Calculated properties

| compound | symmetry | case | functional | net magnetic moment μ [μB/atom] |
|---|---|---|---|---|
| Co$_2$GaGePt | Amm2 | at a pressure of 6 GPa | r²SCAN | 0.00 |